DFT results

PBEsol ΔSCF on r2SCAN+rVV10 geometries predicts that a C atom (in C5H7O2; bonded to 3 H and C; C-C 1.49 Å) of reacted acetylacetone (enol) (split into C5H7O2 (on Si) and H (on O)) on dried a-SiO2 with strained, exposed Si atoms and 1.4 free OH groups per nm² (coverage 0.69 per nm²) (remark: its lab check passed, but had no case like this; one small patch, and a learned potential made the glass; the surface is metastable, as it has a lower form; other products may be lower) has a C 1s BE (vs. E_vac of the adsorbate-free surface, one-point calibration to experiment) of 291.02 eV.

RPBE//rev-vdW-DF2 gives the reaction Ta(HF)NF3* → TaNF3* + HF* on N-terminated ε-TaN(10-11) (remark: freeing the products takes more than this barrier; only an estimate, as no saddle converged; a reactant or product has no intact minimum; further bonds break past the saddle) a forward activation barrier from the adsorbed reactant of 0.04 eV.

r2SCAN + a wind-force scattering model predicts that the exchange of a solute Ru atom with a neighboring Ag vacancy in Ag (space group Fm-3m) (2.9 Å jump with fractional vector 0, 0.5, 0.5) (remark: this method missed its lab check; rough, as its electronic state may switch along the path; the functionals differ widely; not relaxed in its magnetic state) has a wind effective charge–resistivity product K for current along the hop direction (negative if the atom is pushed with the electrons) of -404 μΩ cm.

r2SCAN+rVV10 predicts that the reaction [C4H9S]* + Ru(dmbd)(CO)3 → [C4H9S]Ru(dmbd)(CO)2* + CO (Ru(dmbd)(CO)3 = tricarbonyl(2,3-dimethylbutadiene)ruthenium) at a full inhibitor layer of butanethiol (bound by BuSH → C4H9S* + ½ H2; 5.6 per nm²) on bare TiN(100) slab (1.78 nm² cell) (remark: not checked against measurements; from a constrained structure, not a true saddle; its electronic state is in doubt; the reference layer relaxed to a lower form) has a ΔE‡ (from the adsorbed state) of 5.13 eV.